Calculated properties

[HSE06-D3(BJ)//r²SCAN+rVV10 with a ωB97M-V cluster correction] OH-terminated SiO2(101) (α-cristobalite, single silanols, 4.9 OH nm⁻²), etch step (*CH2)SiF2(CH3) + H2O(g) → *CH3 + SiF2(CH3)(OH)(g) (H2O breaking the last Si-C back bond), 1.63 nm² cell (remark: not checked against measurements): adsorption energy before reaction (negative if bound) = -0.70 eV, reaction energy (from the separated reactants to the separated products) = -0.64 eV, reaction energy (from the separated reactants to the adsorbed products, before desorption) = -1.08 eV, desorption energy of the gaseous product = 0.44 eV
[HSE06-D3(BJ)//r²SCAN+rVV10 with a ωB97M-V cluster correction] H-terminated Si(111) (one H per surface Si atom), etch step (*Si)SiBr3 + HCl(g) → *SiH + SiBr3Cl(g) (HCl breaking the last Si-Si back bond), 1.15 nm² cell (remark: not checked against measurements): adsorption energy before reaction (negative if bound) = -0.21 eV, reaction energy (from the separated reactants to the separated products) = -0.27 eV, reaction energy (from the separated reactants to the adsorbed products, before desorption) = -0.58 eV, desorption energy of the gaseous product = 0.31 eV
[RPBE//r²SCAN+rVV10] 2×1-reconstructed Si(001), otherwise H-terminated, reaction Si3H8(g) → Si2H5* + SiH3* (dissociative adsorption) at the two atoms of one dimer (bare Ge and bare Ge), 2.36 nm² cell (remark: not checked against measurements): adsorption energy before reaction (negative if bound) = 0.21 eV, reaction energy (from the separated reactants to the product) = -1.25 eV
[rev-vdW-DF2//r²SCAN+rVV10] non-crystalline HfO2 with 6.7 F atoms per square nanometre, ligand transfer F* + In(CH3)3 → CH3* + InF(CH3)2, which hands CH3 to a top Hf atom (originally bonded to 5 F and 1 O), 1.19 nm² cell (remark: not checked against measurements; one patch of a glass that a learned potential made; the surface is metastable, as it has a lower form): adsorption energy before reaction (negative if bound) = -0.83 eV, reaction energy (from the separated reactants to the adsorbed products, before desorption) = -0.27 eV, reaction energy (from the separated reactants to the separated products, in the surface's lowest form found) = 0.94 eV